DFT results

We ran DFT (PBEsol) on Mg2ScNbO6 in No. 25 (remark: doubtful) and found that its hole effective mass (harmonic mean over directions) is 2.314 mₑ.

When Sb4Se3SI4 in No. 6 (+2% strain along [100], no Poisson relaxation) is calculated with PBE+D3(BJ), the hole effective mass (harmonic mean over directions) is 1.061 mₑ, the ΔE vs. the undeformed cell is 1.110 meV per atom and the uniaxial tensile stress (negative in compression) is 0.608 GPa.

When RbAgCl2 in P-3m1 is calculated with DFT (PBEsol), the hole effective mass (harmonic mean over directions) is 1.403 mₑ, the elastic stiffness constant C11 is 42.01 GPa, the elastic stiffness constant C12 is 26.16 GPa, the elastic stiffness constant C13 is 24.21 GPa and the elastic stiffness constant C33 is 59.12 GPa.

When AgCdVO4 in Pnma is calculated with PBE+U (remark: doubtful), the hole effective mass (harmonic mean over directions) is 3.017 mₑ.

When ordered PbZr0.5Ti0.5O3 in No. 123 is calculated with DFT (PBEsol), the hole effective mass (harmonic mean over directions) is 0.431 mₑ.

When YSc2Ga2N5 in No. 44 (lattice parameters set to YSc2In2N5 values) is calculated with r²SCAN+rVV10+SOC, the hole effective mass (harmonic mean over directions) is 0.523 mₑ.

When Ge3Si3N8 in R-3m is calculated with DFT (PBE), the hole effective mass (harmonic mean over directions) is 0.652 mₑ.

We ran PW91 on BaPb3Al2Ta2O12 in No. 107 (remark: doubtful) and found that its hole effective mass (harmonic mean over directions) is 0.931 mₑ.

When ordered Sn0.125Si0.875C in No. 8 ([001], [010] shear strain component = +3%) is calculated with DFT (PBEsol), the hole effective mass (harmonic mean over directions) is 0.695 mₑ, the ΔE vs. the undeformed cell is 5.114 meV per atom and the shear stress σ_s is 4.975 GPa.

When KScSn2O6 in No. 38 is calculated with mBJ, the hole effective mass (harmonic mean over directions) is 1.971 mₑ.

When PbTiBr6 in No. 149 is calculated with r²SCAN+D3(BJ), the hole effective mass (harmonic mean over directions) is 1.456 mₑ.

We ran GLLB-SC on Na2PdC2 in No. 164 (+1.2% biaxial strain parallel to (0001)) (remark: doubtful) and found that its hole effective mass (harmonic mean over directions) is 0.810 mₑ.

We ran SCAN on ordered Hf0.5Zr0.5O2 in No. 166 (under 4.5 GPa pressure) and found that its hole effective mass (harmonic mean over directions) is 0.704 mₑ.

When La5YO9 in No. 146 (biaxially strained by +3.6% in the (0001) plane, cell otherwise fixed) is calculated with DFT (PBE), the hole effective mass (harmonic mean over directions) is 2.215 mₑ, the ΔE vs. the undeformed cell is 34.42 meV per atom and the avg. in-plane stress (+ = tension) is 8.055 GPa.

When CsMgI3 in P63/mmc (on the lattice of CsMnI3) is calculated with DFT (PBEsol), the hole effective mass (harmonic mean over directions) is 0.720 mₑ.

When a nanosheet of ZnSnCl6 is calculated with DFT (PBEsol) (remark: doubtful), the hole effective mass (harmonic mean over directions) is 2.780 mₑ.

When Mg4PbSiO8 in No. 216 (biaxially strained by +3% in the (111) plane, cell otherwise fixed) is calculated with DFT (PBEsol) (remark: doubtful), the hole effective mass (harmonic mean over directions) is 3.323 mₑ.

We ran DFT (PBE) on B2NP in No. 115 and found that its hole effective mass (harmonic mean over directions) is 0.277 mₑ, its Voigt–Reuss–Hill shear modulus is 210.6 GPa, its modulus of elasticity (Hill average) is 479.4 GPa, its elastic stiffness constant C11 is 497.1 GPa and its elastic stiffness constant C12 is 36.30 GPa.

We ran r²SCAN+D3(BJ) on In6AlAs7 in No. 8 and found that its hole effective mass (harmonic mean over directions) is 0.069 mₑ.

When ordered AlTe0.25Se0.25S0.5 in No. 156 (under 1.5 GPa pressure) is calculated with rVV10, the hole effective mass (harmonic mean over directions) is 0.312 mₑ.

When Ba2ScTaO6 in No. 123 is calculated with revTPSS (remark: doubtful), the hole effective mass (harmonic mean over directions) is 1.598 mₑ.

When Cd2Zn2Se2TeS in P3 is calculated with PBE+D3(BJ), the hole effective mass (harmonic mean over directions) is 0.254 mₑ.

We ran WC on ScAl3O6 in R3 (remark: doubtful) and found that its hole effective mass (harmonic mean over directions) is 1.029 mₑ.

We ran DFT (r2SCAN) on Al5GaN6 in No. 157 and found that its hole effective mass (harmonic mean over directions) is 0.662 mₑ, its Voigt–Reuss–Hill shear modulus is 129.4 GPa, its modulus of elasticity (Hill average) is 321.7 GPa, its elastic stiffness constant C11 is 399.9 GPa and its elastic stiffness constant C12 is 137.1 GPa.